MgHgI<sub>4</sub> (space group P-4m2, tetragonal) (-1.5% isotropic strain within the (001) plane) was studied in HSE06@PBE, where its computed band gap equals 2.72 eV.
SrMgO<sub>2</sub> (space group P4/mmm, tetragonal) was studied in PBE0@PBE, where its computed band gap equals 4.14 eV.
Within GGA-PBEsol, BiCu (space group P6<sub>3</sub>/mmc, hexagonal) is found to have a computed band gap of 0.00 eV. When BiCu (P63/mmc) is measured, the band gap is 0 eV (NiAs type, a metal, no gap).
BaSr2Ti3O9 (space group P4/mmm) (+3% uniaxial strain along [110], other dimensions held) was studied in LAK, where its computed band gap equals 2.30 eV.